Computed values

freestanding Hf0.5Zr0.5O2 membrane with (100) faces and 6 cation layers, derived from the polar oIII polymorph (Pca2_1), polar axis c, Hf and Zr in alternate planes, 1×2 cell, bare, doped with 2 Lu for Hf and 1 O vacancy per 51 Å² cell, dopants in the second cation layer at the face with the lower vacuum level before doping
functional: one-shot HSE06 on r2SCAN+rVV10 orbitals and geometries
remark: the same calculation in r2SCAN+rVV10 missed its lab check; the doped film is only metastable; includes a rearrangement of a face with the dopants in the middle
segregation energy of lutetium relative to the middle of the film, negative if favourable: -0.123 eV per Lu

substrate-free ZrO2 film 6 cation layers thick, cut parallel to the (-111) plane of the monoclinic P21/c crystal, bare, doped with 2 Lu for Zr and 1 O vacancy per 44 Å² cell, dopants in the outermost cation layer
functional: LDA on r2SCAN+rVV10 geometries
remark: the same calculation in r2SCAN+rVV10 missed its lab check
segregation energy of lutetium relative to the middle of the film, negative if favourable: -0.785 eV per Lu